First-principles data

compound, space group, system, functional, remark, result
GaLaF, R-3m, -, r²SCAN+rVV10, -, weighted surface energy γ̄ (Wulff shape) 0.97 J m-2; dominant facet family's share of the equilibrium crystal shape (ECS) area 32 %; flatness of the Wulff construction 1.5; elongation of the equilibrium crystal shape 1; sphericity Ψ of the equilibrium particle shape 0.91; energy of formation of a 5 nm nanocrystal -2.245 eV atom⁻¹
Ga4Li11C24, P-3m1, -, r²SCAN+rVV10, -, weighted surface energy γ̄ (Wulff shape) 0.61 J m-2; dominant facet family's share of the equilibrium crystal shape (ECS) area 79 %; flatness of the Wulff construction 6.84; elongation of the equilibrium crystal shape 1; sphericity Ψ of the equilibrium particle shape 0.53; energy of formation of a 5 nm nanocrystal 0.009 eV atom⁻¹
Ir3Cs2Sb3, P6_3/mcm, face: (0 0 1), r²SCAN+rVV10, with most of the surface rearranged, weighted surface energy γ̄ (Wulff shape) 0.45 J m-2; dominant facet family's share of the equilibrium crystal shape (ECS) area 75 %; flatness of the Wulff construction 1.9; elongation of the equilibrium crystal shape 1; sphericity Ψ of the equilibrium particle shape 0.85; energy of formation of a 5 nm nanocrystal 0.030 eV atom⁻¹
PdSrO3, Pbca, -, r2SCAN, -, weighted surface energy γ̄ (Wulff shape) 0.80 J m-2; dominant facet family's share of the equilibrium crystal shape (ECS) area 48 %; flatness of the Wulff construction 1.09; elongation of the equilibrium crystal shape 3.06; sphericity Ψ of the equilibrium particle shape 0.79; energy of formation of a 5 nm nanocrystal -1.536 eV atom⁻¹
Ti2Al2CsF15, C2, -, r2SCAN, with most of the surface rearranged, weighted surface energy γ̄ (Wulff shape) 0.40 J m-2; dominant facet family's share of the equilibrium crystal shape (ECS) area 37 %; flatness of the Wulff construction 1.47
YSb4Te2, R-3m, -, r²SCAN+D4, -, weighted surface energy γ̄ (Wulff shape) 0.43 J m-2; dominant facet family's share of the equilibrium crystal shape (ECS) area 36 %; flatness of the Wulff construction 1.72; elongation of the equilibrium crystal shape 1; sphericity Ψ of the equilibrium particle shape 0.89; energy of formation of a 5 nm nanocrystal -0.455 eV atom⁻¹
MoVRbO6, Pnma, -, r2SCAN, -, weighted surface energy γ̄ (Wulff shape) 0.25 J m-2; dominant facet family's share of the equilibrium crystal shape (ECS) area 69 %; flatness of the Wulff construction 1.39; energy of formation of a 5 nm nanocrystal -2.299 eV atom⁻¹
TaHf2C2Sb, P6_3/mmc, -, r2SCAN, -, weighted surface energy γ̄ (Wulff shape) 1.41 J m-2; dominant facet family's share of the equilibrium crystal shape (ECS) area 54 %; flatness of the Wulff construction 1.52; elongation of the equilibrium crystal shape 1; sphericity Ψ of the equilibrium particle shape 0.88; energy of formation of a 5 nm nanocrystal -0.596 eV atom⁻¹
Al5Cu3As2Se6, I-43m, -, r²SCAN+rVV10, -, weighted surface energy γ̄ (Wulff shape) 0.69 J m-2; dominant facet family's share of the equilibrium crystal shape (ECS) area 99 %; flatness of the Wulff construction 1; elongation of the equilibrium crystal shape 1; sphericity Ψ of the equilibrium particle shape 0.91; energy of formation of a 5 nm nanocrystal -0.580 eV atom⁻¹
Sr7Sn10As12, P2/m, -, r²SCAN+rVV10, -, weighted surface energy γ̄ (Wulff shape) 0.48 J m-2; dominant facet family's share of the equilibrium crystal shape (ECS) area 35 %; flatness of the Wulff construction 1.5; elongation of the equilibrium crystal shape 1.07; sphericity Ψ of the equilibrium particle shape 0.84; energy of formation of a 5 nm nanocrystal -0.631 eV atom⁻¹
GaCsSe3, P2_1/c, -, r²SCAN+rVV10, -, weighted surface energy γ̄ (Wulff shape) 0.25 J m-2; dominant facet family's share of the equilibrium crystal shape (ECS) area 46 %; flatness of the Wulff construction 1.07; elongation of the equilibrium crystal shape 2.43; sphericity Ψ of the equilibrium particle shape 0.84; energy of formation of a 5 nm nanocrystal -0.869 eV atom⁻¹
PbAu2Ca6Cs2Sb3, P4mm, -, r²SCAN+rVV10, -, weighted surface energy γ̄ (Wulff shape) 0.37 J m-2; dominant facet family's share of the equilibrium crystal shape (ECS) area 59 %; flatness of the Wulff construction 3.22; elongation of the equilibrium crystal shape 1; sphericity Ψ of the equilibrium particle shape 0.73; energy of formation of a 5 nm nanocrystal -0.796 eV atom⁻¹
Zr3O, P6_322, -, r2SCAN, -, weighted surface energy γ̄ (Wulff shape) 1.82 J m-2; flatness of the Wulff construction 1; elongation of the equilibrium crystal shape 1.06; sphericity Ψ of the equilibrium particle shape 0.95; energy of formation of a 5 nm nanocrystal -1.256 eV atom⁻¹
Ru3GdNaSi3, P4/nmm, -, r2SCAN, -, weighted surface energy γ̄ (Wulff shape) 0.58 J m-2; dominant facet family's share of the equilibrium crystal shape (ECS) area 80 %; flatness of the Wulff construction 7.65; elongation of the equilibrium crystal shape 1; sphericity Ψ of the equilibrium particle shape 0.50; energy of formation of a 5 nm nanocrystal -0.584 eV atom⁻¹
AgSbTeO6, P-31c, face: (0 0 1), r2SCAN, -, weighted surface energy γ̄ (Wulff shape) 0.65 J m-2; dominant facet family's share of the equilibrium crystal shape (ECS) area 46 %; flatness of the Wulff construction 2.77; elongation of the equilibrium crystal shape 1; sphericity Ψ of the equilibrium particle shape 0.79; energy of formation of a 5 nm nanocrystal -0.992 eV atom⁻¹
Ta2Ti4Sr4NaKN12, P4/nmm, -, r2SCAN, -, weighted surface energy γ̄ (Wulff shape) 0.61 J m-2; dominant facet family's share of the equilibrium crystal shape (ECS) area 68 %; flatness of the Wulff construction 3.98; elongation of the equilibrium crystal shape 1; sphericity Ψ of the equilibrium particle shape 0.66; energy of formation of a 5 nm nanocrystal -1.298 eV atom⁻¹